Simulation summary

crystal & space group & system & functional & energy relative to the unstrained cell [meV/atom] & uniaxial stress, positive in tension [GPa] \\
\hline
ZrWMo2S8 & Pmm2 & +2% uniaxial strain along [100], other dimensions held & optB88-vdW & 4.565 & 3.576 \\
rhombohedral Zr3O & No. 167 & ε_[0001] = +1%, uniaxial & GGA-PBE & 0.884 & 1.600 \\